MS-B86bl predicts that an Ir-for-Ge substitution in monoclinic Ge2N2O [Cm] (1 out of 12) (remark: doubtful: it includes the strain energy of another functional's geometry) has an energy of substitution of 5.41 eV.
HSE predicts that a Li-for-W substitution in hexagonal WSi2 (1 out of 9) (remark: doubtful: it includes the strain energy of another functional's geometry) has an energy of substitution of 1.65 eV.
GGA-PBEsol predicts that an Y-for-Hf substitution (3-fold site) in hexagonal Hf4BiAsP2 [P-6m2] (1 out of 16) has an energy of substitution of -0.45 eV.
GGA-PBEsol gives tetragonal Ag2CdGeS4 [I-4] a conduction-band effective mass of 0.11 mₑ.